Crystal, Case, Method, Remark, Activation energy E_a from the lowest-energy pre-reaction state at the bond [eV]
Al₂O₃ (amorphous), "reaction Al-O + H2O → Al-OH + H-O of one molecule with one Al-O bond, at the bond with the lowest transition state found", r²SCAN on r²SCAN+rVV10 geometries, "barely checked against measurements; a learned potential made the glass; probably about 0.2 eV too low, to judge by coupled cluster on molecules; the search is unsure in glasses with a metal", 0.11